Within r2SCAN+U, bismuth manganite (Cc) is found to have a D(E_F) with spin-orbit interaction of 0.07 per eV per atom. Sn2PtPd (P21/m) was studied in DFT (r2SCAN), where its D(E_F) with spin-orbit interaction equals 0.36 per eV per atom. Ni15TaGe4 (P4/mmm) was studied in DFT (r2SCAN), where its D(E_F) with spin-orbit interaction equals 0.21 per eV per atom. Within DFT (r2SCAN), AlNi15Sb4 (P4/mmm) is found to have a D(E_F) with spin-orbit interaction of 0.65 per eV per atom. Sn3Cu2La3 (Cmcm) was studied in DFT (r2SCAN), where its D(E_F) with spin-orbit interaction equals 0.48 per eV per atom. Sn3In3Mg (R-3) was studied in DFT (r2SCAN), where its D(E_F) with spin-orbit interaction equals 0.48 per eV per atom. Sn5AsP4 (Immm) was studied in DFT (r2SCAN), where its D(E_F) with spin-orbit interaction equals 0.31 per eV per atom. Cu3Te2 (P21/m) was studied in DFT (r2SCAN), where its D(E_F) with spin-orbit interaction equals 0.36 per eV per atom. MoTa7 (Cmmm) was studied in DFT (r2SCAN), where its D(E_F) with spin-orbit interaction equals 1.13 per eV per atom. Within r2SCAN+rVV10, FeY3Te (P21/m) is found to have a D(E_F) with spin-orbit interaction of 0.72 per eV per atom. Pd5GaTe (P4/mmm) was studied in DFT (r2SCAN), where its D(E_F) with spin-orbit interaction equals 0.48 per eV per atom. Within DFT (r2SCAN), SnZn2Rh4Mg (R-3m) is found to have a D(E_F) with spin-orbit interaction of 0.30 per eV per atom. Within DFT (r2SCAN), MnHf3 (Immm) is found to have a D(E_F) with spin-orbit interaction of 0.49 per eV per atom and a spin-orbit-corrected cohesive energy E_coh of 5.31 eV atom⁻¹. TlPd2K2 (R-3m) was studied in r2SCAN+rVV10, where its D(E_F) with spin-orbit interaction equals 0.47 per eV per atom. Within DFT (r2SCAN), Ga5IrU (P4/mmm) is found to have a D(E_F) with spin-orbit interaction of 0.15 per eV per atom. CaAg2Sn (Fm-3m) was studied in DFT (r2SCAN), where its D(E_F) with spin-orbit interaction equals 0.21 per eV per atom.